| Compound | Symmetry | Case | Functional | Remark | Result |
|---|---|---|---|---|---|
| CdZnTe2 | C2 | Al replacing Cd (AlCd) (site 2 of 3), 1 in every 9 substituted | r²SCAN | - | a-axis length 6.339 Å; lattice constant b 19.00 Å; cell parameter along the c axis 6.326 Å; avg. dopant–NN distance (4 neighbors) 2.670 Å; change in cell volume per atom -0.072 % |
| Sr3CaAl8 | P3m1 | Pb replacing Al (PbAl) (site 1 of 4), 1 in every 24 substituted | r²SCAN | - | a-axis length 5.836 Å; cell parameter along the c axis 9.514 Å; avg. dopant–NN distance (6 neighbors) 3.098 Å; change in cell volume per atom 1.467 % |
| MnNi2Al4 | R-3m | Ag replacing Ni (AgNi), 1 in every 8 substituted | GGA-PBEsol | - | a-axis length 4.070 Å; cell parameter along the c axis 19.68 Å; avg. dopant–NN distance (11 neighbors) 2.670 Å; change in cell volume per atom 2.351 % |
| VCr4Ir5 | P4/mmm | - | r²SCAN | - | a-axis length 2.671 Å; cell parameter along the c axis 18.30 Å |
| Y3Cu8Ga | Cm | Ta replacing Y (TaY) (next to 12 Cu, 1 Ga and 3 Y), 1 in every 9 substituted | r²SCAN | - | a-axis length 8.748 Å; lattice constant b 5.055 Å; cell parameter along the c axis 8.960 Å; avg. dopant–NN distance (16 neighbors) 3.068 Å; change in cell volume per atom -1.381 % |
| AgCu4Al3 | P3m1 | - | r²SCAN | - | a-axis length 2.752 Å; cell parameter along the c axis 16.79 Å |
| MnFe5Ge3 | P-31m | Co replacing Mn (CoMn) (8-fold site), 1 in every 4 substituted | GGA-PBEsol | doubtful | a-axis length 6.900 Å; cell parameter along the c axis 4.914 Å; avg. dopant–NN distance (8 neighbors) 2.478 Å; change in cell volume per atom -0.076 % |
| VNbO4 | I-4m2 | Sn substituting for Nb, 11.1% Sn | r²SCAN | - | a-axis length 3.870 Å; cell parameter along the c axis 9.779 Å; avg. dopant–NN distance (6 neighbors) 2.042 Å; change in cell volume per atom 0.602 % |
| Pd2Sn3 | P63/mmc | In replacing Pd (InPd), 1 in every 12 substituted | r²SCAN | - | a-axis length 4.413 Å; cell parameter along the c axis 13.12 Å; avg. dopant–NN distance (8 neighbors) 2.969 Å; change in cell volume per atom 2.867 % |
| HgSiS | Pmn21 | - | GGA-PBEsol | - | a-axis length 3.285 Å; lattice constant b 7.348 Å; cell parameter along the c axis 5.141 Å; theoretical density 6.978 g/cm3; average nearest-neighbor distance 2.523 Å; Si–neighbour distance averaged over the 3 closest atoms 2.338 Å |
| FeRhPdZn | F-43m | - | r²SCAN | - | a-axis length 6.011 Å; theoretical density 10.11 g/cm3; average nearest-neighbor distance 2.603 Å; minimum distance between any two atoms 2.603 Å |
| YSc2In3N6 | Pmm2 | P substituting for N (site 3 of 6), 1 in 12 | r²SCAN | - | a-axis length 3.344 Å; lattice constant b 4.780 Å; cell parameter along the c axis 9.946 Å; avg. dopant–NN distance (6 neighbors) 2.519 Å; change in cell volume per atom 5.347 % |
| K2ScRuO6 | Fm-3m | Ba replacing K (BaK), 1 in every 8 substituted | r²SCAN | - | a-axis length 7.973 Å; avg. dopant–NN distance (12 neighbors) 2.805 Å; change in cell volume per atom 0.801 % |
| rock salt indium(III) arsenide | Fm-3m | Se replacing As (SeAs), 1 in every 16 substituted | r²SCAN | - | a-axis length 5.691 Å; avg. dopant–NN distance (6 neighbors) 2.889 Å; change in cell volume per atom 0.362 % |
| wolframite-type scandium orthoniobate | - | Cd replacing Nb (CdNb), 1 in every 4 substituted | r²SCAN | - | a-axis length 4.842 Å; lattice constant b 5.745 Å; cell parameter along the c axis 5.180 Å; avg. dopant–NN distance (6 neighbors) 2.196 Å; change in cell volume per atom 3.192 % |
| Hf3Pd4Bi2Sb2 | Fmm2 | vanadium replacing Hf (site 2 of 2), 1 in every 9 substituted | r²SCAN | - | a-axis length 8.965 Å; lattice constant b 8.970 Å; cell parameter along the c axis 12.70 Å; avg. dopant–NN distance (4 neighbors) 2.650 Å; change in cell volume per atom -0.610 % |
| K2H6PbO6 | R-3 | Se replacing O (SeO), 1 in every 24 substituted | HSE | - | a-axis length 7.042 Å; cell parameter along the c axis 12.51 Å; mean shortest interatomic distance from the doping site 2.092 Å; change in cell volume per atom 6.763 % |
| KRhTe2 | P-3m1 | Ir replacing Rh (IrRh), 1 in every 9 substituted | r²SCAN | - | a-axis length 4.101 Å; cell parameter along the c axis 7.759 Å; avg. dopant–NN distance (6 neighbors) 2.699 Å; change in cell volume per atom -0.005 % |
| YNi2SiP | I4mm | - | r²SCAN | - | a-axis length 3.885 Å; cell parameter along the c axis 9.460 Å |
| Mg2Ni3In3 | P63/mcm | Si replacing In (SiIn), 1 in every 12 substituted | r²SCAN | - | a-axis length 7.456 Å; cell parameter along the c axis 5.499 Å; avg. dopant–NN distance (15 neighbors) 2.989 Å; change in cell volume per atom -0.750 % |
| Sc3RuAl3Sn2 | P-62m | - | r²SCAN | - | a-axis length 6.975 Å; cell parameter along the c axis 4.185 Å |
| Mg4IrCu | I422 | Pb substituting for Mg, 1 in 32 | r²SCAN | - | a-axis length 6.361 Å; cell parameter along the c axis 5.358 Å; avg. dopant–NN distance (15 neighbors) 3.178 Å; change in cell volume per atom 0.527 % |
| Mg3MnO4 | Cmmm | Ni replacing Mn (NiMn), 1 in every 8 substituted | r²SCAN | - | a-axis length 6.035 Å; lattice constant b 8.521 Å; cell parameter along the c axis 3.002 Å; avg. dopant–NN distance (6 neighbors) 2.124 Å; change in cell volume per atom -0.619 % |
| delafossite copper indium oxide | R-3m | Mo replacing In (MoIn), 1 in every 7 substituted | r²SCAN | - | a-axis length 3.311 Å; cell parameter along the c axis 17.29 Å; avg. dopant–NN distance (6 neighbors) 2.135 Å; change in cell volume per atom -0.557 % |
| B4PAsSb2 | Pmm2 | Si replacing As (SiAs), 1 in every 8 substituted | r²SCAN | - | a-axis length 3.497 Å; lattice constant b 3.494 Å; cell parameter along the c axis 9.961 Å; avg. dopant–NN distance (4 neighbors) 2.067 Å; change in cell volume per atom -0.247 % |
| BaZnGa | Pnma | - | r²SCAN | - | a-axis length 8.191 Å; lattice constant b 4.965 Å; cell parameter along the c axis 7.556 Å; theoretical density 5.888 g/cm3; average nearest-neighbor distance 2.912 Å; minimum distance between any two atoms 2.721 Å |
| Y6MoO12 | R-3 | Ti replacing Y (TiY), 1 in every 12 substituted | HSE | - | a-axis length 9.686 Å; cell parameter along the c axis 9.335 Å; change in cell volume per atom -1.244 % |
| MoPt6Pd | P4/mmm | Au replacing Pt (AuPt) (next to 4 Pd and 8 Pt), 1 in every 24 substituted | r²SCAN | - | a-axis length 3.936 Å; cell parameter along the c axis 7.872 Å; avg. dopant–NN distance (12 neighbors) 2.829 Å; change in cell volume per atom 0.483 % |
| KCr3S5 | C2/m | - | r²SCAN | not the ground state | a-axis length 19.39 Å; lattice constant b 3.523 Å; cell parameter along the c axis 12.20 Å |
| La2Zr2O7 | Fd-3m | P substituting for O (next to 4 La), 1 in 28 | r²SCAN | - | a-axis length 10.98 Å; avg. dopant–NN distance (4 neighbors) 2.670 Å; change in cell volume per atom 4.697 % |
| TaNbWCo9 | Amm2 | - | r²SCAN | - | a-axis length 3.585 Å; lattice constant b 5.071 Å; cell parameter along the c axis 15.22 Å |
| Al2PSb | Cm | - | HSE | - | a-axis length 13.63 Å; lattice constant b 4.111 Å; cell parameter along the c axis 11.62 Å; β (conventional cell) 115.2 deg |